r2SCAN+rVV10 run on V adatom on a free-standing 1T-HfSe2 monolayer with a nearest-neighbour Se divacancy across the layer, one vacancy in the top and one in the bottom face, where it lands finished: electrons lost by V according to Bader charge analysis = 0.30 e, closest V–Se distance = 2.56 Å, closest V–Hf distance = 2.83 Å
DFT (r2SCAN) run on cubic copper (Cu) in Fm-3m, Cu-site V at the energy barrier top for 1/2[1-10] shear on (110) finished: Bader charge of V at the site nearest the fault plane = 1.01 e, nearest-neighbour distance of V at the site closest to the fault plane = 2.384 Å, Q_Bader(V), far from the fault = 1.02 e, shortest interatomic distance to V at a site far from the fault = 2.556 Å, ΔV_rel at a site remote from the fault plane = 3.8 Å^3
r2SCAN+rVV10 run on one V atom on suspended single-layer 1H-MoS2 with a vacancy cluster of one Mo plus its six nearest-neighbour S atoms, where it lands finished: electrons lost by V according to Bader charge analysis = 0.82 e, Hirshfeld moment on V = 2.52 μ_B, spin moment of the whole cell (N↑ − N↓) = 1 μ_B, closest V–Mo distance = 3.00 Å
r2SCAN+rVV10 run on one vanadium atom on an unsupported 1H-WS2 monolayer with two neighbouring sulfur vacancies on the upper side, where it lands from below finished: electrons lost by V according to Bader charge analysis = 1.12 e, Hirshfeld moment on V = 3.01 μ_B, spin moment of the whole cell (N↑ − N↓) = 3 μ_B, closest V–S distance = 2.34 Å, closest V–W distance = 2.96 Å